DFT results

Crystal, Space group, Case, Functional, Remark, Result, expt.
YNaSTe, #160, -, optPBE-vdW, -, volume 28.0 Å³/atom, -
stannite Cu2CdSnS4, #121, -, PET-OMAD-S (machine-learned potential), -, volume 20.7 Å³/atom, -
MgSn2, R32, on the lattice of MgIn2, r²SCAN, -, mean distance to the nearest neighbour 3.185 Å; mean distance from the Sn site to its 12 nearest neighbours 3.254 Å, -
In2Si2O7, #12, +2% axial strain along [001] at fixed cross-section, HSE, -, calculated band gap 4.62 eV, -
CuAlSTe, #9, -, HSE, -, calculated band gap 2.49 eV, -
Cu3Au-type PtCu3, -, -, PET-OMAD-S (machine-learned potential), -, shear modulus (Hill average) 59.77 GPa; Young's modulus (Hill average) 161.8 GPa; elastic constant C11 226.8 GPa; elastic constant C12 163.6 GPa; elastic constant C44 91.45 GPa; Poisson's ratio (Hill average) 0.354, -
TiNb2Ga, P42/mmc, -, MACE-MPA-0 (machine-learned potential), -, shear modulus (Hill average) 58.02 GPa; Young's modulus (Hill average) 151.0 GPa; elastic constant C11 253.1 GPa; elastic constant C12 72.38 GPa; elastic constant C13 74.96 GPa; elastic constant C33 196.6 GPa, -
GaAl2As3, #156, -, r²SCAN, -, lattice constant a 4.013 Å; lattice constant c 9.824 Å; density 4.224 g/cm³; mean distance to the nearest neighbour 2.455 Å; shortest distance from As to its first shell of neighbours 2.454 Å; longest distance from As to its first shell of neighbours 2.461 Å, -
LaMnCo2, R-3m, -, HSE, doubtful: it relaxed to a cell whose proportions differ from the given one's by over 8%, lowest optical phonon at the zone centre (negative if imaginary) 95.55 cm⁻¹, -
BaSrCuO2Se, I4/mmm, +1.5% biaxial strain in the (001) plane, HSEsol, -, calculated band gap 0.00 eV, -
NiAg3, #221, -, LDA, -, volume 14.5 Å³/atom, -
Mg3Au2Ag3, #189, -, SevenNet-0 (machine-learned potential), -, shear modulus (Hill average) 19.43 GPa; Young's modulus (Hill average) 53.19 GPa; elastic constant C11 110.7 GPa; elastic constant C12 67.65 GPa; elastic constant C13 54.79 GPa; elastic constant C33 67.30 GPa, -
La2CaSnO6, #148, -, PET-OMAD-S (machine-learned potential), -, bulk modulus 116 GPa, -
MgYScPt2, #119, ε_biax = +1% in the (001) plane, GGA-PBEsol, without LO-TO splitting, top optical phonon 339 cm-1, -
BNbO4, #216, -, SOGGA11, -, shear modulus (Hill average) 36.31 GPa; Young's modulus (Hill average) 99.91 GPa; elastic constant C11 165.7 GPa; elastic constant C12 118.2 GPa; elastic constant C44 48.32 GPa, -
Sr2Sb2O7, #74, "-2.4% (001) biaxial strain, out-of-plane dimension fixed", HSE, -, calculated band gap 3.71 eV, unstrained Sr2Sb2O7 (Imma): band gap = 3.86 eV
C, Fd-3m, -1.2% biaxial strain in the (110) plane, PET-OMAD-S (machine-learned potential), -, mean lattice thermal conductivity at 300 K 2245 W/(m K); mean lattice thermal conductivity at 300 K with a single isotope of each element 2948 W/(m K), "unstrained C (diamond, Fd-3m): thermal conductivity = 2000 W/(m K) (293 K)"
CrNb2CN2, Immm, -, r²SCAN, -, longest distance from Nb to its first shell of neighbours 2.308 Å, -
SrPd2Al, #59, -, N12, -, density of states within about 0.2 eV of the Fermi level 0.367 states/eV per atom, -
Hf2CdN, #63, -, OFR2, -, density of states within about 0.2 eV of the Fermi level 0.413 states/eV per atom, -
BaMg2Se2S, Imm2, -, evGW@r²SCAN, -, calculated band gap 3.40 eV, -
CsRbOsO4, #82, -, HISS+SOC, -, elastic constant C33 18.37 GPa; elastic constant C44 2.05 GPa; Poisson's ratio (Hill average) 0.396; longitudinal speed of sound in a polycrystal 2.205 km/s; transverse speed of sound in a polycrystal 0.917 km/s; elastic Debye temperature 102.5 K, -
Cs2Be2BrCl5, Cm, -, GGA-PBEsol, -, volume 28.7 Å³/atom, -
Mg4IrAgGe2, #187, -, r²SCAN, -, density of states within about 0.2 eV of the Fermi level 0.212 states/eV per atom, -
GaAl2P2Sb, #119, -2.4% [001] uniaxial strain, PET-MAD-S 1.6+D3(BJ) (machine-learned potential), -, volume 22.6 Å³/atom, -
RuPt4, I4/m, -, HSE, -, density of states within about 0.2 eV of the Fermi level 0.808 states/eV per atom; shear modulus (Hill average) 112.3 GPa; Young's modulus (Hill average) 298.8 GPa; elastic constant C11 428.9 GPa; elastic constant C12 218.0 GPa; elastic constant C13 235.8 GPa, -
BaZnGa2Al, #119, -1% [001] uniaxial strain, GGA-PBEsol, -, calculated band gap 0.00 eV, -
NaNCO, #160, -, LDA, -, hole mass (harmonic mean over directions) 2.318 m_e, -
MgCd2SbClI2, #6, -, r²SCAN, -, mean distance from the Sb site to its 4 nearest neighbours 2.720 Å, -
TaTiMo2Si4, #6, -, PET-MAD-S 1.6 (machine-learned potential), -, bulk modulus 199 GPa, -
BaWS4, #141, -, PET-MAD-S 1.6 (machine-learned potential), -, shear modulus (Hill average) 9.26 GPa; Young's modulus (Hill average) 24.93 GPa; elastic constant C11 50.01 GPa; elastic constant C12 6.79 GPa; elastic constant C13 15.73 GPa; elastic constant C33 75.30 GPa, -
Lu3SeS2, #164, -, optB88-vdW, -, volume 20.4 Å³/atom, -